Y2AgCuO4 in P-6m2, holes by HSE06+SOC -> S at carrier concentration 1e+18 cm⁻³ and T = 600 K 764 μV K⁻¹, S at carrier concentration 1e+19 cm⁻³ and T = 600 K 566 μV K⁻¹, S at carrier concentration 1e+20 cm⁻³ and T = 600 K 368 μV K⁻¹, S at carrier concentration 1e+21 cm⁻³ and T = 600 K 175 μV K⁻¹
orthorhombic CaLaO(BO3) in Pnma by DFT (r2SCAN) -> single-axis rms displacement u_rms (Ca, 0 K) 0.050 Å, single-axis rms displacement u_rms (La, 0 K) 0.033 Å, single-axis rms displacement u_rms (B, 0 K) 0.055 Å, single-axis rms displacement u_rms (O, 0 K) 0.061 Å
BaBiO(AsO4) in P-1, holes by HSE06+SOC -> S at carrier concentration 1e+18 cm⁻³ and T = 600 K 694 μV K⁻¹, S at carrier concentration 1e+19 cm⁻³ and T = 600 K 496 μV K⁻¹, S at carrier concentration 1e+20 cm⁻³ and T = 600 K 300 μV K⁻¹, S at carrier concentration 1e+21 cm⁻³ and T = 600 K 120 μV K⁻¹
triclinic AgCu2SiF8 in P-1 by hybrid DFT (HSE06) -> optical dielectric constant 3.50, refractive index 1.87, double refraction 0.840, sub-bandgap reflectance 0.092, electronic polarizability αe 16.0 Å³ per formula unit
orthorhombic C12H8Br2FeN4 in Pnnm by r2SCAN+rVV10 (remark: has imaginary modes; without LO-TO splitting) -> highest-frequency Γ mode without LO–TO splitting 3225 cm⁻¹
NaBaP in P-62m by r2SCAN+rVV10 and r2SCAN -> stiffness matrix element C11 62.9 GPa, stiffness matrix element C12 20.9 GPa, stiffness matrix element C13 22.8 GPa, stiffness matrix element C33 78.7 GPa, stiffness matrix element C44 29.3 GPa
trigonal tungsten sulfoselenide (WSeS) in P-3m1 by r2SCAN+rVV10 -> maximum phonon frequency 431 cm⁻¹, centroid of the phonon DOS 236 cm⁻¹, Debye temperature from the first moment of the phonon density of states 452 K, largest phonon band gap 0 cm⁻¹, zero-point energy 43.9 meV per atom, specific heat at constant volume at 298 K 0.225 kJ/(kg K)
monoclinic Sr3Ga2As4 in C2/c by r2SCAN+SOC -> Seebeck coefficient at zero doping and 600 K with 1/τ(E) ∝ DOS(E) 543 μV K⁻¹, Seebeck coefficient at zero doping and 900 K with 1/τ(E) ∝ DOS(E) 441 μV K⁻¹